- Ag$_{5}$VS$_{4}$Cl$_{2}$ (Amm2): r²SCAN E$_{form}$ -0.54 eV per atom
- K$_{4}$OsO$_{4}$ (I4/m): r²SCAN mean K Bader volume 19.3 Å³, mean Os Bader volume 21.7 Å³, mean O Bader volume 16.0 Å³
- cubic DyNi4Au (F-43m): r²SCAN bare intraband plasma frequency ħω_p 3.25 eV, lowest plasmon frequency 10.56 eV, −ε$_{1}$/ε$_{2}$ at 633 nm 0.39, total solar absorptance of an opaque surface 37 %, visible transmittance T$_{vis}$ at a film thickness of 10 nm 22 %, mean interband ε″ (800–2500 nm) 47
- ZrTi$_{2}$GaC (P4/mmm): r²SCAN electric field gradient V$_{zz}$ at C 0.54 ×10²¹ V/m², C quadrupolar asymmetry parameter η$_{Q}$ 0.00